First-principles data

* Ti₃C₂As [P6₃/mmc], biaxial ε∥ = -3%, (101̄0) plane: PET-OMAD-S (machine-learned potential) strain energy 24.42 meV per atom, average in-plane stress (tensile positive) -11.51 GPa
* thallium hexachlorostannate [Fm3̄m], (001) plane strained biaxially by +1.5%, remaining dimensions unchanged: LDA strain energy 2.020 meV per atom, average in-plane stress (tensile positive) 0.819 GPa
* TiIrCo₄ [F4̄3m], +1.2% [001] uniaxial strain: PET-OMat-S (machine-learned potential) strain energy 1.176 meV per atom, applied uniaxial stress (σ > 0 for tension) 2.528 GPa
* Zr3PbC [Cmcm], +1.6% biaxial strain in the (010) plane: PET-OMat-S (machine-learned potential) strain energy 4.971 meV per atom, average in-plane stress (tensile positive) 2.545 GPa
* T′-phase lanthanum cuprate, applied [001]–[110] shear of +3.6%: PET-OMat-S (machine-learned potential) strain energy 2.262 meV per atom, τ 1.364 GPa
* anatase titanium dioxide [I4₁/amd], applied [001]–[100] shear of +3.38%: Buckingham (force field) strain energy 1.036 meV per atom, τ 0.881 GPa
* Ge2Sn3C3 [Pm], +0.75% uniaxial strain along [100]: PET-OMAD-S (machine-learned potential) strain energy 0.321 meV per atom, applied uniaxial stress (σ > 0 for tension) 0.768 GPa
* GaIn₄As₂Sb₃ [I4̄m2], +2% [100] uniaxial strain: r2SCAN strain energy 2.460 meV per atom, applied uniaxial stress (σ > 0 for tension) 1.299 GPa
* ordered Hf₀.₅Zr₀.₅O₂ [I4₁/a], biaxial ε∥ = -1%, (001) plane: MACE-MPA-0 (machine-learned potential) strain energy 3.944 meV per atom, average in-plane stress (tensile positive) -5.549 GPa
* Ba₂Ag₄Sn₃P [P4̄m2], applied [110]–[001] shear of +1.5%: SevenNet-0 (machine-learned potential) strain energy -0.604 meV per atom, τ 0.100 GPa
* ordered In₀.₆Al₀.₄P [C2/m], biaxial ε∥ = -1.2%, (001) plane: PET-OMat-S (machine-learned potential) strain energy 2.638 meV per atom, average in-plane stress (tensile positive) -1.853 GPa
* strontium digallide [P6/mmm], +4.5% [11̄00] uniaxial strain: MACE-MPA-0 (machine-learned potential) strain energy 13.34 meV per atom, applied uniaxial stress (σ > 0 for tension) 3.415 GPa
* Cu₂ZnO₄ [I4₁/a], biaxial ε∥ = +1.2%, (001) plane: r2SCAN strain energy 2.268 meV per atom, average in-plane stress (tensile positive) 3.100 GPa
* Rb₂LiCrI₆ [P3̄m1], biaxial ε∥ = -1.5%, (0001) plane: MACE-MPA-0 (machine-learned potential) strain energy 1.351 meV per atom, average in-plane stress (tensile positive) -0.374 GPa
* LiBSe₂ [I4̄2d], -1.5% [001] uniaxial strain: MACE-MPA-0 (machine-learned potential) strain energy 0.495 meV per atom, applied uniaxial stress (σ > 0 for tension) -0.570 GPa
* ordered W₀.₇₅Mo₀.₂₅O₃ [I4mm], +1.2% [100] uniaxial strain: PET-OMAD-S (machine-learned potential) strain energy 2.797 meV per atom, applied uniaxial stress (σ > 0 for tension) 5.410 GPa
* GeSnSTe [R3m], +3.6% shear strain between [11-20] and [0001]: PBEsol strain energy 3.867 meV per atom, τ 1.395 GPa
* MgZn₆Te₇ [R3m], biaxial ε∥ = +0.75%, (112̄0) plane: PET-OMat-S (machine-learned potential) strain energy 0.776 meV per atom, average in-plane stress (tensile positive) 0.551 GPa
* WSe3O12 [C2], -1% uniaxial strain along [001]: r2SCAN strain energy 0.893 meV per atom, applied uniaxial stress (σ > 0 for tension) -2.544 GPa
* MnFe₅CoNi [Immm], biaxial ε∥ = -1.5%, (001) plane: MEAM (force field) strain energy 2.053 meV per atom, average in-plane stress (tensile positive) -1.743 GPa
* PbGe₄SiN₈ [I4̄], -0.8% [001] uniaxial strain: r2SCAN strain energy 0.391 meV per atom, applied uniaxial stress (σ > 0 for tension) -1.200 GPa
* 27H-silicon carbide, biaxial ε∥ = -0.5%, (0001) plane: Tersoff (force field) strain energy 0.920 meV per atom, average in-plane stress (tensile positive) -3.030 GPa
* GaAl₄N₂P₃ [I4̄m2], +1% [001] uniaxial strain, lateral dimensions fixed: PET-OMAD-S (machine-learned potential) strain energy 0.686 meV per atom, applied uniaxial stress (σ > 0 for tension) 1.381 GPa
* Ge2Sn4Se5Te [P3m1], +1.5% shear strain between [1-100] and [11-20]: PBEsol strain energy 0.619 meV per atom, τ 0.522 GPa